* Ni5SiB in P4/mmm, No. 123: r2SCAN shear modulus 98 GPa, Young's modulus 258 GPa
* CuAgSe2(1 0 2) surface in P21/c, No. 14: r2SCAN work function 5.40 eV
* Sr2Rh2Cu in Immm, neutral Sr vacancy, Sr-rich: r2SCAN formation energy 2.03 eV
* pyroxene-type GaBiO3, ion: Cu, by: interstitial, directions: 1: r2SCAN (on a learned potential's structures, which DFT didn't relax again where its forces were small, with any size correction from that potential's own relaxations) migration barrier for interstitial Cu along the easiest path 0.348 eV
* Al47Sc16Ca(2 1 3) surface in I4/mmm, No. 139: r2SCAN (remark: perhaps lowered by a distortion) surface energy 1.50 J/m²
* HgMgSeS in R3m, No. 160, lithium replacing magnesium: the study of a defect (r2SCAN+rVV10, against HSE06's band edges) defect's formation energy in mid-gap, under the growth that favours it -0.21 eV
* Rh5NiTa2 in Pbam, No. 55, compare: elements: PBEsol volume in PBEsol 13.88 Å³ per atom, formation energy in PBEsol -0.582 eV per atom
* ZrSe2 in P-3m1, No. 164, oxygen interstitial: r2SCAN+rVV10, against HSE06's band edges defect's acceptor level, above the valence-band top 0.79 eV, defect's deepest level, from the nearer band edge 0.17 eV
* weberite-type CrNiAg2F7: r2SCAN+U shear modulus 30 GPa, Young's modulus 81 GPa
* Zr2CO in R-3m, No. 166: r2SCAN shear modulus 121 GPa, Young's modulus 304 GPa
* Sn3Ag8(0 1 0) surface in P21/m, No. 11, slab: large: r2SCAN adsorption energy of H2O by r2SCAN -0.24 eV, adsorption energy of NH3 by r2SCAN -0.46 eV, adsorption energy of H2O less that of NH3 by r2SCAN 0.218 eV
* B2 RhHf(1 1 0) surface: r2SCAN work function 4.02 eV